Computed values

B1 NZr, oxygen at the nitrogen position (O_N), 1 out of 16 by PBEsol => energy of substitution -1.4 eV
Ba2MnO4 in No. 139, rubidium at the barium position (Rb_Ba), 1 out of 10 by HSE12s (remark: not the ground state) => DOS near E_F (about ±0.4 eV) 0.106 states/eV per atom, spin polarisation near the Fermi level -79.56 %, net spin magnetization integrated over the cell 16 μB, largest local spin magnetic moment μ_spin 2.818 μB
Mg2Pd4Pt2B in I4/mmm by LAK (remark: doubtful: it includes the strain energy of another functional's geometry) => mixing energy relative to Mg2Pt6B and Mg2Pd6B in the Fm-3m structure -26.57 meV atom⁻¹
ω-B2W, germanium at the tungsten position (Ge_W), 1 out of 16 by optPBE-vdW => DOS near E_F (about ±0.4 eV) 0.308 states/eV per atom
FeIn2Y6 in No. 189, neutral antisite indium on the yttrium sublattice (In_Y) (14-fold site), supercell size: 27 atoms, reference: pure elements by r2SCAN (remark: doubtful: it includes the strain energy of another functional's geometry) => defect formation energy -0.3 eV
FeLaSi2 in No. 63, (100) face, 8.2 Å thick by r2SCAN => total magnetic moment per atom 0.6 Bohr magnetons per atom
Zn3SbI3 in Pm by r2SCAN => calculated largest E_g near the Fermi energy 1.470 eV, calculated highest occupied to lowest unoccupied eigenvalue gap 1.470 eV
CaGa5Sc4 in No. 123, (110) face, 9.5 Å thick by r2SCAN+D3(BJ) => electron work function 3.6 eV